Simulation summary

Crystal, Space group, Case, lab value, Theory, Remark, Result
15R-silicon carbide, -, "+1% biaxial strain parallel to (0001), zero out-of-plane strain", "unstrained SiC (3C, F-43m): smallest direct gap = 6.0 eV (298 K)", GFN1-xTB (tight binding), -, theoretical smallest direct gap 3.116 eV
monoclinic TiNb₂TaO₈, Pm, biaxially strained by -1.6% in the (010) plane, -, r²SCAN, -, volume 11.3 Å³/atom
Mg2HgZnS4, Cm, on the lattice of Mg2HgZnSe4, -, PBE, -, theoretical smallest direct gap 1.182 eV
CrRu4NbN6, P-3m1, -, -, HSEsol, -, theoretical band gap 0.00 eV
tetragonal Cs₂FBr, P4/mmm, -, -, PBEsol, doubtful, hole mass (harmonic mean over directions) 4.727 m_e
trigonal Ga₆P₂AsSb₃, P3m1, -, -, PBEsol, doubtful, shear modulus (Hill average) 37.22 GPa; Young's modulus (Hill average) 92.99 GPa; elastic constant C11 116.4 GPa; elastic constant C12 36.21 GPa; elastic constant C13 30.32 GPa; elastic constant C33 129.4 GPa
monoclinic Cu₄O₂SeS, P2, -, -, PET-OMat-S (machine-learned potential), -, volume 14.8 Å³/atom
Pb4SSe3, Pmmm, -, -, PBE, -, shear modulus (Hill average) 27.91 GPa; Young's modulus (Hill average) 70.22 GPa
CuCrO3, Cc, -, -, PBE+U, -, energy of formation -1.45 eV/atom
monoclinic Ga₂ScBN₄, Cm, -, -, PBEsol, -, mean distance from the Sc site to its 4 nearest neighbours 2.017 Å
rhombohedral ordered ZnSn₀.₅Ge₀.₅O₃, R3, -, -, PBE, -, lattice constant a 5.221 Å; lattice constant c 14.11 Å; density 6.253 g/cm³; mean distance to the nearest neighbour 1.971 Å
trigonal ordered In₀.₅Ga₀.₅As, P3m1, -, -, PW91, -, energy of formation -0.26 eV/atom
gallium arsenide, -, at p = 4 GPa, "GaAs (zincblende, F-43m) at ambient pressure: band gap = 1.4 eV", PBEsol0, -, theoretical smallest direct gap 1.730 eV
orthorhombic FeCoPd, Imm2, -, -, PBE, -, density of states within about 0.2 eV of the Fermi level 1.060 states/eV per atom; mean Fermi velocity 2.584 10⁵ m/s; spin polarisation near the Fermi level -73.46 %; largest spin moment on one atom 2.754 μB
trigonal ordered AlP₀.₅As₀.₅, P3m1, -, -, LDA, -, energy of formation -0.53 eV/atom
tetragonal LiHg₆Cd, P4/mmm, -, -, LAK, -, density of states within about 0.2 eV of the Fermi level 0.290 states/eV per atom
Zn3SSeTe, P3m1, -, -, PBE, -, mean electron mass 0.09 m_e
SrGa2, P6/mmm, -, -, PET-MAD-S 1.6 (machine-learned potential), -, energy of formation -0.62 eV/atom
La2O3, P6/mmm, started as P-62m, -, RPBE+D3, doubtful: it includes the strain energy of another functional's geometry, energy relative to the P-3m1 structure 254.2 meV/atom
tetragonal La₂CoSiO₆, P4/mmm, -, -, HSEsol, -, net moment 0.10 μB/atom
CsYGa4H4, P2/m, -, -, PET-OMat-S (machine-learned potential), -, shear modulus (Hill average) 23.39 GPa; Young's modulus (Hill average) 58.06 GPa
monoclinic CuZr, Cm, biaxially strained by -1% in the (001) plane, -, r²SCAN, -, longest distance from Zr to its first shell of neighbours 3.329 Å; strain normal to the (001) plane 1.173 %
tetragonal Fe₃Ni₃Cd₂C₂, P4mm, -, -, PET-OMat-S (machine-learned potential), -, shear modulus (Hill average) 68.02 GPa; Young's modulus (Hill average) 180.0 GPa; elastic constant C11 287.0 GPa; elastic constant C12 117.9 GPa; elastic constant C13 107.5 GPa; elastic constant C33 285.4 GPa
β-lithium aluminide, Fd3̄m, -, -, optB86b-vdW, without LO-TO splitting, top optical phonon 363 cm-1